chalcopyrite LiGaTe₂ [I4̄2d, No. 122] was studied in DFT-LDA, where its volume equals 28.2 Å³ per atom.

The (100) surface of Co1 Cr5 [Cmmm, No. 65] (5.9 Å thick layer) was studied in GGA-PBEsol (remark: doubtful), where its work function equals 4.97 eV.

A slab model of the (001) surface of Ca2 O3 Sc1 (film thickness ~10 Å, {110}-oriented with respect to the parent cubic axes, Mg in place of the outermost Ca) was studied in GGA-PBEsol, where its work function equals 3.98 eV.

Mg2Pt6B [P4/mmm] was studied in r²SCAN, where its density of states within about 0.4 eV of the Fermi level equals 0.495 states/eV per atom.

Within r2SCAN+SOC, Ti5Ru3 [P4/mmm] is found to have a density of states within about 0.2 eV of the Fermi level of 0.680 states/eV per atom.

The (101̄0) surface of Co5 Mo1 [P6̄2m, No. 189] (3.8 Å thick layer) was studied in r2SCAN+rVV10, where its work function equals 4.50 eV.

Within r²SCAN, an In-on-Ga substitution in C1 Ga1 Nb2 [R3̄m, No. 166] (site fraction 1/7) is found to have a substitution energy of 0.39 eV.

α-Ga₂O₃ [R3̄c, No. 167] was studied in HSE, where its lattice constant a equals 4.981 Å and its lattice constant c equals 13.44 Å. Measurements on it find a = 4.982, c = 13.433 Å (α (corundum)).

Within GGA-PBEsol, Mn2CoGa [F-43m] (remark: doubtful) is found to have a density of states within about 0.4 eV of the Fermi level of 0.525 states/eV per atom, a spin polarisation near the Fermi level of 55.86 % and a largest spin moment on one atom of 2.585 μB.

The (101) surface of Ag4 Mg5 Pd1 [P4/mmm, No. 123] (12.7 Å thick layer) was studied in r2SCAN+SOC, where its density of states within about 0.2 eV of the Fermi level equals 0.319 states/eV per atom.

Within GGA-PBEsol, the (010) surface of Ag2 In1 Mg8 [Imm2, No. 44] (7.1 Å thick layer) is found to have a calculated band gap of 0.00 eV.

Within PET-MAD-S 1.6 (machine-learned potential), Al1 In3 Sb1 Te3 [Immm, No. 71] (remark: doubtful: the cell and its end members may not have kept one structure) is found to have an energy of mixing from In4SbTe3 and Al4SbTe3 in the I4/mmm structure of 21.90 meV/atom.

Pt1 Se3 Ta1 Te1 [Cm, No. 8] was studied in r2SCAN+rVV10, where its density of states within about 0.4 eV of the Fermi level equals 0.461 states/eV per atom.

Ba2 Hg1 P2 [Cmc2₁, No. 36] was studied in r²SCAN, where its volume equals 31.1 Å³ per atom.

Within TASK, a Hf-on-Ti substitution in Ag4 Se4 Ti1 [I4̄2m, No. 121] (site fraction 1/4) is found to have a calculated widest gap near the Fermi level of 1.654 eV and a calculated gap between filled and empty levels of 1.654 eV.

Within GGA-PBEsol, the (100) surface of Mg3SSe2 [Immm] (5.7 Å film) is found to have a calculated band gap of 0.32 eV.